- IrPt$_2$ in P$\bar{3}$m1: r2SCAN imaginary part of the dielectric constant due to interband transitions at 3 eV 12, imaginary part of the dielectric constant due to interband transitions at 5 eV 4.8
- Y3Ga4Al7 in C2/m: r2SCAN imaginary part of the dielectric constant due to interband transitions at 3 eV 21, imaginary part of the dielectric constant due to interband transitions at 5 eV 6.4
- Pt$_3$AuAs$_8$ in R$\bar{3}$: r2SCAN imaginary part of the dielectric constant due to interband transitions at 0.5 eV 10, imaginary part of the dielectric constant due to interband transitions at 0.75 eV 4.9, imaginary part of the dielectric constant due to interband transitions at 1 eV 8.4, imaginary part of the dielectric constant due to interband transitions at 1.25 eV 11, imaginary part of the dielectric constant due to interband transitions at 1.5 eV 18, imaginary part of the dielectric constant due to interband transitions at 2 eV 24
- Ti3InC in Cmcm: r2SCAN imaginary part of the dielectric constant due to interband transitions at 3 eV 13, imaginary part of the dielectric constant due to interband transitions at 5 eV 12
- La$_4$AgGa in P4/mcc: r2SCAN imaginary part of the dielectric constant due to interband transitions at 3 eV 6.8, imaginary part of the dielectric constant due to interband transitions at 5 eV 4.8
- Rh$_4$Pt$_5$Cu in P4/mmm: r2SCAN imaginary part of the dielectric constant due to interband transitions at 3 eV 13, imaginary part of the dielectric constant due to interband transitions at 5 eV 4.5
- Ni9Ge2S2 in I-4m2: r2SCAN imaginary part of the dielectric constant due to interband transitions at 0.5 eV 65, imaginary part of the dielectric constant due to interband transitions at 0.75 eV 52, imaginary part of the dielectric constant due to interband transitions at 1 eV 53, imaginary part of the dielectric constant due to interband transitions at 1.25 eV 49, imaginary part of the dielectric constant due to interband transitions at 1.5 eV 38, imaginary part of the dielectric constant due to interband transitions at 2 eV 21
- IrCu2Zn5 in I4/mmm: r2SCAN imaginary part of the dielectric constant due to interband transitions at 0.5 eV 43, imaginary part of the dielectric constant due to interband transitions at 0.75 eV 31, imaginary part of the dielectric constant due to interband transitions at 1 eV 35, imaginary part of the dielectric constant due to interband transitions at 1.25 eV 25, imaginary part of the dielectric constant due to interband transitions at 1.5 eV 21, imaginary part of the dielectric constant due to interband transitions at 2 eV 14
- LaY$_2$MgAu$_4$ in R$\bar{3}$m: r2SCAN imaginary part of the dielectric constant due to interband transitions at 3 eV 7.3, imaginary part of the dielectric constant due to interband transitions at 5 eV 6.3
- BaMg2In4Ga in R-3m: r2SCAN imaginary part of the dielectric constant due to interband transitions at 0.5 eV 115, imaginary part of the dielectric constant due to interband transitions at 0.75 eV 80, imaginary part of the dielectric constant due to interband transitions at 1 eV 39, imaginary part of the dielectric constant due to interband transitions at 1.25 eV 32, imaginary part of the dielectric constant due to interband transitions at 1.5 eV 32, imaginary part of the dielectric constant due to interband transitions at 2 eV 24
- AuInSn$_2$ in Cmcm: r2SCAN imaginary part of the dielectric constant due to interband transitions at 0.5 eV 114, imaginary part of the dielectric constant due to interband transitions at 0.75 eV 87, imaginary part of the dielectric constant due to interband transitions at 1 eV 80, imaginary part of the dielectric constant due to interband transitions at 1.25 eV 57, imaginary part of the dielectric constant due to interband transitions at 1.5 eV 44, imaginary part of the dielectric constant due to interband transitions at 2 eV 25
- HfNi5 in P6/mmm: r2SCAN imaginary part of the dielectric constant due to interband transitions at 3 eV 13, imaginary part of the dielectric constant due to interband transitions at 5 eV 7.3
- LaRu2Sn2B in P4/mmm: r2SCAN imaginary part of the dielectric constant due to interband transitions at 3 eV 15, imaginary part of the dielectric constant due to interband transitions at 5 eV 11
- Mg$_8$Au$_2$Ga in C2/m: r2SCAN imaginary part of the dielectric constant due to interband transitions at 3 eV 8.3, imaginary part of the dielectric constant due to interband transitions at 5 eV 1.9
- alpha-pentatantalum trisilicide: r2SCAN imaginary part of the dielectric constant due to interband transitions at 3 eV 17, imaginary part of the dielectric constant due to interband transitions at 5 eV 11
- Pd$_7$ZnSb$_2$As$_2$ in I4/mmm: r2SCAN imaginary part of the dielectric constant due to interband transitions at 0.5 eV 69, imaginary part of the dielectric constant due to interband transitions at 0.75 eV 60, imaginary part of the dielectric constant due to interband transitions at 1 eV 51, imaginary part of the dielectric constant due to interband transitions at 1.25 eV 40, imaginary part of the dielectric constant due to interband transitions at 1.5 eV 29, imaginary part of the dielectric constant due to interband transitions at 2 eV 20